First-principles data

With ωB97M-V//ωB97X-D3(BJ), we obtain for the gas-phase reaction AlH(C2H5)2 + H2 → AlH2(C2H5) + C2H6 (remark: this method missed its lab check on activation energies) a ΔH‡(298 K) relative to separated reactants on the singlet surface of 103.0 kJ/mol.
Calculations on the gas-phase protolysis Ir(CH2CHCHCH2)Cp + CH3OH → Ir(CH2CHCHCH2)(CH3O) + CpH with PW6B95-D3(BJ)//ωB97X-D3(BJ) (remark: the same calculation in ωB97M-V missed its lab check on activation energies; the saddle lies below the separated products) yield a ΔH‡(298 K) relative to separated reactants on the singlet surface of 148.4 kJ/mol.